Compound, Symmetry, Theory, Result
ruthenium monoaluminide, "P42/mmc, No. 131", PBEsol, DOS within ~0.2 eV of EF 1.071 states/eV per atom
MgCu2GeSe3Te, "Cm, No. 8", PBEsol, min. optical phonon freq. at Γ (imag. as negative) 47.86 cm-1